Random vacancies on the N sublattice of zirconium(III) nitride (#225) (2.9 per 100 lattice sites, or 6% of the N sites) was studied in DFT (PBEsol), where its DOS at EF equals 0.34 states/(eV atom).
Within rev-vdW-DF2, the splitting of surface-bound Mo(NH)Cl4 into surface-bound Mo(NH)Cl3 and one chlorine adatom on the (001) face of beta-Mo2N terminated by molybdenum and nitrogen is found to have a TS Mo···Cl distance (bond cleavage) of 3.15 angstrom, a magnitude of the imaginary frequency at the transition state in the rigid-slab approximation of 83 cm^-1, a q_ads(TS), net Bader charge of -1.49 e and a zero-point vibrational energy correction to the forward reaction barrier of -0.02 eV.
perovskite SrTiO3 with 4 Sr replaced by Ba in a supercell of 8 formula units (one quasi-random cell, (001) film at +2% biaxial strain, space group Ama2, pseudocubic axes a ≤ b) was studied in DFT-LDA (remark: the same calculation in r2SCAN+rVV10 missed its lab check; for one orientation of the dopants; the cell is polar, so this may be a frozen ferroelectric's response; r2SCAN+rVV10 missed a lab check of how strain shifts anatase's soft mode; omits the quantum motion that keeps real SrTiO3 non-polar), where its soft-mode frequency ωs in the a direction equals 141 cm^-1, its soft phonon frequency for polarization along b equals 141 cm^-1, its soft TO mode frequency for E ∥ c equals 146 cm^-1, its fractional soft-mode contribution to ε_ion along a equals 0.19, its relative weight of the soft mode in the phonon part of the permittivity (E ∥ b) equals 0.19 and its relative weight of the soft mode in the phonon part of the permittivity (E ∥ c) equals 0.32.
Within r2SCAN meta-GGA, C at an interstitial site (C_i) in monoclinic hafnium dioxide (net spin 1 μB at charge +3 and 0 μB at charge +2, in a metastable form at charge +2) (remark: one charge is never the lowest (negative U); the host also self-traps holes; such energies were too low in their lab check) is found to have an E_abs for hole photoemission to the valence band from q = +3 (vertical) of 3.39 eV.
P substituting for Si at the coincidence interface of Si-terminated CoSi2(111) with Ta-terminated WC-type TaN(0001) (one solute atom per 0.86 nm², matched at 7:12 surface cells, rotated by 10.9°, TaN strained by -2.2% and -2.2%) was studied in DFT (PBEsol) (remark: the same calculation in r2SCAN missed its lab check; an idealized interface, with no sites tried inside the TaN; the conductor would break within itself first), where its Rice-Wang change in work of separation per solute atom, solute on the TaN fracture surface (negative if embrittling) equals -0.06 eV.
the (20-25) twin in WC-type MoP was studied in DFT (PBEsol) (remark: not checked against measurements; a lower structure may exist; may depend on the cell's size), where its σGB (grain boundary energy) equals 1.655 J m⁻².
N2* dissociation to 2 N* on Ir(211) was studied in RPBE//rev-vdW-DF2 (remark: not checked against measurements), where its surface reaction energy ΔE, each adsorbate in its own cell equals -0.05 eV.
Within PBE0-D3(BJ)//ωB97X-D3(BJ), gaseous ZnMeF (name: fluoro(methyl)zinc) (remark: not checked against measurements) is found to have an adiabatic ionization energy of 10.61 eV.